Calculated properties

S-site Se (Se_{S}) in ordered ZnS0.5Te0.5 (#160) (1 in every 7 substituted) was studied in r2SCAN, where its calculated widest gap near the Fermi level equals 0.780 eV and its calculated gap between filled and empty levels equals 0.780 eV. In experiments on undoped ZnS0.5Te0.5 (alloy), the band gap is 2.36 eV.
ordered Ge0.5Si0.5O2 (#20) was studied in HSE06@PBE, where its calculated widest gap near the Fermi level equals 6.143 eV and its calculated gap between filled and empty levels equals 6.143 eV.
Within LDA, ordered In0.5Ga0.5S0.5Se0.5 (#160) is found to have a calculated widest gap near the Fermi level of 0.426 eV and a calculated gap between filled and empty levels of 0.426 eV.
Within AM05, a neutral H interstitial defect (H_{i}) in tungsten(VI) oxide (#63) (cell size N_atoms = 32) is found to have a calculated widest gap near the Fermi level of 0.749 eV and a calculated gap between filled and empty levels of 0.749 eV. In experiments on undoped WO3 (γ, monoclinic I), the band gap is 2.6 eV (298 K).